{"compound": "Ni2HfSi2", "space_group": "No. 139", "system": "Ag incorporated on the Hf sublattice, substituted fraction x = 1/5", "method": "r2SCAN+SOC", "density of states within about 0.4 eV of the Fermi energy [states/eV per atom]": 0.515}
{"compound": "PtYAs", "space_group": "No. 194", "method": "HSE", "density of states within about 0.4 eV of the Fermi energy [states/eV per atom]": 0.189}
{"compound": "Pt4RhPdTa6", "space_group": "No. 139", "method": "r²SCAN", "density of states within about 0.4 eV of the Fermi energy [states/eV per atom]": 0.590, "modulus of rigidity (Hill average) [GPa]": 112.5, "Young's modulus (Voigt–Reuss–Hill average) [GPa]": 294.4, "mixing enthalpy with respect to P4/mmm Ta3RhPt2 and P4/mmm Ta3PdPt2 [meV atom⁻¹]": -1.050, "VRH Poisson's ratio": 0.309}
{"compound": "Rh3W", "space_group": "No. 194", "system": "Mg incorporated on the W sublattice, substituted fraction x = 1/6", "method": "r²SCAN", "density of states within about 0.4 eV of the Fermi energy [states/eV per atom]": 0.678}
{"compound": "Sr2AgGe2", "space_group": "C2/m", "system": "neutral Ag vacancy, 30-atom cell", "method": "HSEsol", "density of states within about 0.4 eV of the Fermi energy [states/eV per atom]": 0.361}
{"compound": "TiMoCu", "space_group": "P4/nmm", "method": "GGA-PBEsol", "density of states within about 0.4 eV of the Fermi energy [states/eV per atom]": 0.575}
{"compound": "Zr3AuC", "space_group": "Cmcm", "system": "neutral H interstitial, 30-atom cell", "method": "r²SCAN", "density of states within about 0.4 eV of the Fermi energy [states/eV per atom]": 0.576}
{"compound": "Ca7Sn2GeN2", "space_group": "Cmmm", "system": "neutral Ca vacancy (site 3 of 4), 24-atom cell", "method": "HSE", "density of states within about 0.4 eV of the Fermi energy [states/eV per atom]": 0.309}
{"compound": "Nb3Si2", "space_group": "No. 127", "system": "Sb incorporated on the Si sublattice, substituted fraction x = 1/12", "method": "r²SCAN", "density of states within about 0.4 eV of the Fermi energy [states/eV per atom]": 0.560}
{"compound": "Zn3Cu2Pt", "space_group": "No. 164", "method": "MS0", "remark": "doubtful", "density of states within about 0.4 eV of the Fermi energy [states/eV per atom]": 0.283}
{"compound": "Ca4AsP7", "space_group": "No. 8", "method": "r2SCAN+rVV10", "density of states within about 0.4 eV of the Fermi energy [states/eV per atom]": 0.175}
{"compound": "Al3Pt2", "space_group": "No. 164", "system": "In incorporated on the Pt sublattice, 8.33% In-doped", "method": "HSE", "density of states within about 0.4 eV of the Fermi energy [states/eV per atom]": 0.151}
{"compound": "gamma AlTi", "method": "optB88-vdW", "density of states within about 0.4 eV of the Fermi energy [states/eV per atom]": 0.895}
{"compound": "Pt3Te8", "space_group": "No. 148", "system": "neutral Te vacancy (2-fold site), 33 atoms per supercell", "method": "HSE", "density of states within about 0.4 eV of the Fermi energy [states/eV per atom]": 0.377}
{"compound": "Fe4TiMg", "space_group": "No. 216", "system": "Ag incorporated on the Mg sublattice, substituted fraction x = 1/4", "method": "r2SCAN+rVV10", "remark": "doubtful", "density of states within about 0.4 eV of the Fermi energy [states/eV per atom]": 0.699, "spin polarization around the Fermi energy [%]": -50.20, "net spin magnetisation per cell [μB]": 31.71, "highest spin moment of any atom [μB]": 2.604}
{"compound": "Ru6NbTa2Ti3", "space_group": "No. 164", "method": "r2SCAN+D3(BJ)-ATM+SOC", "density of states within about 0.4 eV of the Fermi energy [states/eV per atom]": 1.024}